Simulation summary

DFT (r2SCAN) run on Sc4MgCu3 in Pmmm, orthorhombic finished: spectral width of the hyperbolic regime = 0.00 eV, average interband dielectric loss factor ε″ over the 800–2500 nm band = 27
DFT (r2SCAN) run on Ba2Ni2Ga in C2/c finished: spectral width of the hyperbolic regime = 0.00 eV, average interband dielectric loss factor ε″ over the 800–2500 nm band = 32
DFT (r2SCAN) run on MgPd6Cu2 in P-3m1, trigonal finished: spectral width of the hyperbolic regime = 0.00 eV, average interband dielectric loss factor ε″ over the 800–2500 nm band = 50
DFT (r2SCAN) run on Sr5Cu2Zn5 in C2/m finished: spectral width of the hyperbolic regime = 0.00 eV, average interband dielectric loss factor ε″ over the 800–2500 nm band = 38
DFT (r2SCAN) run on Mg2Ir2Ge in Immm, orthorhombic finished: spectral width of the hyperbolic regime = 0.00 eV, average interband dielectric loss factor ε″ over the 800–2500 nm band = 18
DFT (r2SCAN) run on Sc2Pd8Au in C2/m, monoclinic finished: spectral width of the hyperbolic regime = 0.00 eV, average interband dielectric loss factor ε″ over the 800–2500 nm band = 36
DFT (r2SCAN) run on Cu6Zn6In in Immm, orthorhombic finished: spectral width of the hyperbolic regime = 0.00 eV, average interband dielectric loss factor ε″ over the 800–2500 nm band = 69
DFT (r2SCAN) run on La4Ni2Cu5 in P2/m, monoclinic finished: spectral width of the hyperbolic regime = 0.00 eV, average interband dielectric loss factor ε″ over the 800–2500 nm band = 40
DFT (r2SCAN) run on CoPd6Cu in P4/mmm, tetragonal finished: spectral width of the hyperbolic regime = 0.00 eV, average interband dielectric loss factor ε″ over the 800–2500 nm band = 44
DFT (r2SCAN) run on Ca2CuZn in P4/mmm, tetragonal finished: spectral width of the hyperbolic regime = 0.00 eV, average interband dielectric loss factor ε″ over the 800–2500 nm band = 7.6
DFT (r2SCAN) run on AuInAs2 in P2/m finished: spectral width of the hyperbolic regime = 0.00 eV, average interband dielectric loss factor ε″ over the 800–2500 nm band = 40
DFT (r2SCAN) run on MgZr2 in I4/mmm, tetragonal finished: spectral width of the hyperbolic regime = 0.00 eV, average interband dielectric loss factor ε″ over the 800–2500 nm band = 38
DFT (r2SCAN) run on LaAu2GaAl in P4/nmm, tetragonal finished: spectral width of the hyperbolic regime = 0.00 eV, average interband dielectric loss factor ε″ over the 800–2500 nm band = 34
DFT (r2SCAN) run on La7Sn3 in C2/m, monoclinic finished: spectral width of the hyperbolic regime = 0.00 eV, average interband dielectric loss factor ε″ over the 800–2500 nm band = 37
r2SCAN+rVV10 run on Y4Te2SeS in P2/m finished: spectral width of the hyperbolic regime = 0.78 eV, average interband dielectric loss factor ε″ over the 800–2500 nm band = 23
r2SCAN+rVV10 run on Th6PSe3S2 in C2/m, monoclinic finished: spectral width of the hyperbolic regime = 0.00 eV, average interband dielectric loss factor ε″ over the 800–2500 nm band = 34
DFT (r2SCAN) run on BaAuZn2 in R3m, rhombohedral finished: spectral width of the hyperbolic regime = 0.00 eV, average interband dielectric loss factor ε″ over the 800–2500 nm band = 27
DFT (r2SCAN) run on Sc2Fe3Rh in P6_3/mmc, hexagonal finished: spectral width of the hyperbolic regime = 0.00 eV, average interband dielectric loss factor ε″ over the 800–2500 nm band = 51
DFT (r2SCAN) run on Mg4Ag2ZnGa2 in P-1, triclinic finished: spectral width of the hyperbolic regime = 0.00 eV, average interband dielectric loss factor ε″ over the 800–2500 nm band = 63
DFT (r2SCAN) run on Sr2Au2Al in C2/m, monoclinic finished: spectral width of the hyperbolic regime = 0.00 eV, average interband dielectric loss factor ε″ over the 800–2500 nm band = 36
DFT (r2SCAN) run on Ni2Ir in I4/mmm, tetragonal finished: spectral width of the hyperbolic regime = 0.00 eV, average interband dielectric loss factor ε″ over the 800–2500 nm band = 64
DFT (r2SCAN) run on CaScZn4 in Pmmm finished: spectral width of the hyperbolic regime = 0.00 eV, average interband dielectric loss factor ε″ over the 800–2500 nm band = 36
DFT (r2SCAN) run on ThSi2-type BaGe2 in I4_1/amd, tetragonal finished: spectral width of the hyperbolic regime = 0.00 eV, average interband dielectric loss factor ε″ over the 800–2500 nm band = 28
DFT (r2SCAN) run on Ag2GaAl6 in Immm finished: spectral width of the hyperbolic regime = 0.00 eV, average interband dielectric loss factor ε″ over the 800–2500 nm band = 66